1. Sc5In2GaN8 (Cm): r2SCAN lattice constant a 20.71 Å, lattice constant b 3.205 Å, lattice constant c 5.546 Å
2. CsK2OsO4 (I-4m2), Re substituting for Os, 1 in 4: r2SCAN lattice constant a 6.441 Å, lattice constant c 7.694 Å, mean distance from the doped site to its 4 nearest neighbours 1.828 Å, change in volume per atom 0.446 %
3. Hf7TiC8 (R-3m), Zr substituting for Hf (site 2 of 4), 1 in 21: r2SCAN lattice constant a 3.261 Å, lattice constant c 63.75 Å, mean distance from the doped site to its 6 nearest neighbours 2.327 Å, change in volume per atom 0.197 %
4. Fe₄Co₂SnSi (P4̄m2), germanium atom occupying a tin lattice site (Ge_Sn), 12.5% Ge doping: r2SCAN lattice constant a 4.052 Å, lattice constant c 5.846 Å, mean distance from the doped site to its 14 nearest neighbours 2.653 Å, change in volume per atom -0.758 %
5. Y₃TaO₇ (Cmcm), lanthanum atom occupying an yttrium lattice site (La_Y) (8-fold site), 1 out of 12: r2SCAN lattice constant a 7.445 Å, lattice constant b 10.51 Å, lattice constant c 7.497 Å, mean distance from the doped site to its 8 nearest neighbours 2.547 Å, change in volume per atom 1.131 %
6. Fe₃Co₂Ni₃ (P4mm): PBEsol lattice constant a 2.438 Å, lattice constant c 14.37 Å
7. Sc₄C₂Bi (R3̄m), lead atom occupying a bismuth lattice site (Pb_Bi), 1 out of 4: r2SCAN lattice constant a 3.388 Å, lattice constant c 39.25 Å, mean distance from the doped site to its 12 nearest neighbours 3.295 Å, change in volume per atom -0.033 %
8. Fe₅CoPt₄ (Pmmm): r2SCAN lattice constant a 2.747 Å, lattice constant b 3.590 Å, lattice constant c 13.69 Å